First-principles data

Q: What does RPBE give for Ga at the (10-12)[1-210] symmetric tilt grain boundary in hcp Ru (one solute atom per 0.69 nm²) (remark: the same calculation in r2SCAN missed its lab check)?
A: The solute segregation energy to the lowest-energy site from a substitutional site in bulk Ru (negative if bound) is -0.56 eV.